{"compound": "W2TaN3", "space_group": "Amm2", "method": "PBEsol", "formation energy from the elements [eV per atom]": -0.6}
{"compound": "PbCdCa", "space_group": "P-62m", "method": "WC", "remark": "doubtful: it includes the strain energy of another functional's geometry", "formation energy from the elements [eV per atom]": -0.4}
{"compound": "V3W2C5", "space_group": "I-4m2", "method": "PET-MAD-S 1.6 (machine-learned potential)", "formation energy from the elements [eV per atom]": 0.1}
{"compound": "ZnCdMg6O8", "space_group": "Cmmm", "method": "PBEsol", "remark": "doubtful: it includes the strain energy of another functional's geometry", "formation energy from the elements [eV per atom]": -2.3}
{"compound": "W2S3Te", "space_group": "P3m1", "method": "r²SCAN", "remark": "doubtful: it includes the strain energy of another functional's geometry", "formation energy from the elements [eV per atom]": -0.6}
{"compound": "CaZnO2", "space_group": "P-4m2", "method": "SevenNet-0 (machine-learned potential)", "formation energy from the elements [eV per atom]": -2.1}
{"compound": "Bh PtCo", "method": "PBEsol", "formation energy from the elements [eV per atom]": 0.0, "lab value": "PtCo (P4/mmm): formation enthalpy = -26.8 kJ/mol (ordered)"}
{"compound": "Ga4InP5", "space_group": "R3m", "method": "PBE", "formation energy from the elements [eV per atom]": -0.4}